Calculated properties

RPBE on r2SCAN+rVV10 geometries predicts that an isolated Ti atom on suspended defect-free single-layer 2H-WSe2, strained 2% biaxially in tension (remark: the same calculation in r2SCAN+rVV10 missed its lab check) has an energy relative to the free atom (at the transition state for passing through) of -0.80 eV. r2SCAN+rVV10 predicts that one P atom on a free-standing hexagonal BN monolayer with one N atom and its three nearest neighbours removed and the 6 atoms at the pore edge replaced by O (remark: r2SCAN+rVV10 missed the one such barrier measured) has an energy relative to the free atom (at the transition state for passing through) of 1.78 eV and an energy relative to an adatom on the pristine sheet (at the transition state for passing through) of 1.92 eV. HSE06-D3(BJ) on r2SCAN+rVV10 geometries predicts that single Br atom on free-standing 1L h-BN with a single B vacancy rimmed by 3 substitutional O atoms (remark: r2SCAN+rVV10 missed the one such barrier measured; bonds of the sheet break open; partly strain, at r2SCAN+rVV10's lattice constant) has an energy relative to the free atom (at the transition state for passing through) of 4.42 eV, an energy relative to ½ Br2 (at the transition state for passing through) of 5.57 eV and an energy relative to an adatom on the pristine sheet (at the transition state for passing through) of 4.84 eV. rev-vdW-DF2 on r2SCAN+rVV10 geometries predicts that one C atom on free-standing graphene with a divacancy whose 4 rim atoms are replaced by N and O in turn (remark: r2SCAN+rVV10 missed the one such barrier measured; changing places with one of the sheet's atoms may be far easier; partly strain, at r2SCAN+rVV10's lattice constant) has an energy relative to the free atom (at the transition state for passing through) of -2.27 eV and an energy relative to an adatom on the pristine sheet (at the transition state for passing through) of -0.94 eV.